According to DFT (PBEsol), ordered Sn0.875Si0.125 in I-42m, No. 121 (remark: doubtful: it includes the strain energy of another functional's geometry) has an enthalpy of mixing ΔH_mix with respect to pure I41/amd tin and I41/amd silicon of 53.49 meV atom⁻¹.

At the DFT (PBEsol) level, Zn incorporated on the Si sublattice (next to 2 Si, 4 Ti and 3 Zr) in ordered Zr0.5Ti0.5Si in P21/m, No. 11 (doped with 25% zinc, biaxially strained by +1% in the ordered crystal's own (100) plane) shows a near-Fermi-level density of states (DOS, window half-width ≈ 0.4 eV) of 0.598 states/eV per atom.

According to HSE06@PBE, a sheet of β-InSe in P63/mmc (1 layer) has a valence band maximum below the vacuum level of 6.45 eV.

At the PBEsol+D3 level, the (010) surface plane of sinoite (disilicon dinitride oxide) (slab thickness = 5.5 Å) shows a calculated band gap E_g of 2.57 eV.

At the r2SCAN0 level, ordered Sn0.5Ge0.5HfO4 in Cmm2, No. 35 shows a calculated widest DOS gap near the Fermi level E_F of 5.115 eV and a calculated electronic gap between occupied and empty levels of 5.115 eV.

According to DFT (PBE), a (001) film of manganese monoboride (thickness ~8 Å, Cr replacing the outermost Mn atoms) has a near-Fermi-level density of states (DOS, window half-width ≈ 0.2 eV) of 0.703 states/eV per atom, a spin polarization ratio near the Fermi energy of 36.07 % and a largest single-site spin moment (m_max) of 1.828 μB.

According to MACE-MPA-0 (machine-learned potential), a neutral vacant O site (site 1 of 3) in anhydrous calcium sulfate in Pmn21, No. 31 (pure-element reservoirs, 24-atom supercell) has a formation energy E_f of 2.94 eV.

At the DFT (PBEsol) level, a (101) film of titanium(II) hydride (around 8 Å in thickness) shows a length of lattice vector a of 3.177 Å, a cell length b of 5.215 Å and a geometric thickness (center to center of the outermost atoms) of 6.634 Å.

According to DFT (PBEsol), In substituting for Ge (next to 5 Ge and 5 W) in WGeSi in Amm2 (1 in 8) has a length of lattice vector a of 3.263 Å, a cell length b of 6.547 Å, a c lattice constant of 16.17 Å, a mean dopant–neighbour distance over the 10 closest atoms of 2.758 Å and a relative change in mean atomic volume of 1.862 %.

At the DFT (PBE) level, Mn3Al in Fm-3m, No. 225 (remark: not the ground state; doubtful: the run may have ended in a false, metastable or unconverged electronic or spin state) shows a formation energy per atom of -0.08 eV atom⁻¹.

At the DFT (PBEsol) level, the ordered In0.25Ga0.5Al0.25Sb (11-20) surface in P3m1, No. 156 (slab thickness = 11.0 Å) shows an average nearest-neighbour interatomic distance of 2.662 Å, a vertical distance between the film's topmost and bottommost nuclei of 9.730 Å and a shortest interatomic distance of 2.603 Å.

At the DFT-LDA level, a sheet of SnBiSbTe4 in R3m, No. 160 (N = 2 layers) (remark: doubtful) shows an electron affinity of 4.00 eV.